Computed values

1. Bi2S2Te in I4/mmm: WC DOS within ~0.2 eV of EF 0.393 states/eV per atom
2. WC-type ZrTe: v2-sregTM DOS within ~0.2 eV of EF 0.158 states/eV per atom, average Fermi velocity 2.635 10⁵ m/s
3. ZrPd3Ge2Si2 in Pm: DFT (LDA) DOS within ~0.2 eV of EF 0.370 states/eV per atom
4. Ir2PtCu in P4/mmm: DFT-HSE06 DOS within ~0.2 eV of EF 0.672 states/eV per atom, average Fermi velocity 5.279 10⁵ m/s, arithmetic mean of the Voigt and Reuss shear moduli 116.7 GPa, polycrystalline Young's modulus (Hill) 306.7 GPa, c11 441.9 GPa, c12 189.4 GPa
5. ReMoO6 in P4/mmm: DFT-r2SCAN DOS within ~0.2 eV of EF 0.160 states/eV per atom
6. TaPd in P4/nmm, -2% uniaxial strain along [100]: DFT-HSE06 DOS within ~0.2 eV of EF 0.359 states/eV per atom, average Fermi velocity 6.829 10⁵ m/s
7. C15 NbCo2: DFT-r2SCAN DOS within ~0.2 eV of EF 1.470 states/eV per atom
8. ordered Nb0.8Ta0.2C in I4/m: DFT (LDA) DOS within ~0.2 eV of EF 0.364 states/eV per atom
9. Sc4Ir3 in R-3m, +1% [11-20] uniaxial strain, lateral dimensions fixed: DFT-HSE06 DOS within ~0.2 eV of EF 0.555 states/eV per atom, energy relative to the unstrained structure 1.197 meV atom⁻¹, tension-positive uniaxial stress 1.990 GPa
10. AuSi4As2 in C2/m, cell parameters taken from AuSi4P2: r²SCAN+SOC DOS within ~0.2 eV of EF 0.242 states/eV per atom
11. TiNi3Al5 in Imm2: OFR2 DOS within ~0.2 eV of EF 0.574 states/eV per atom
12. UCo2In in Fm-3m: DFT (LDA) DOS within ~0.2 eV of EF 1.629 states/eV per atom, average Fermi velocity 1.854 10⁵ m/s, degree of spin polarisation around EF 7.22 %, largest on-site spin moment 0.494 μ_B
13. V2TiS4Se2 in P3m1, on the lattice of V2CrS4Se2: DFT (LDA) DOS within ~0.2 eV of EF 0.711 states/eV per atom, degree of spin polarisation around EF -17.89 %, largest on-site spin moment 0.606 μ_B
14. ZrPtAl in P-62m: OFR2 (remark: doubtful: it relaxed to a cell whose proportions differ from the given one's by over 8%) DOS within ~0.2 eV of EF 0.601 states/eV per atom
15. SrAg4Zn in P-6m2, +2% isotropic strain within the (0001) plane: rMS-RPBEl (remark: doubtful) DOS within ~0.2 eV of EF 0.434 states/eV per atom
16. C40 VSi2 in P6222, +1% isotropic strain within the (11-20) plane: optB88-vdW DOS within ~0.2 eV of EF 0.587 states/eV per atom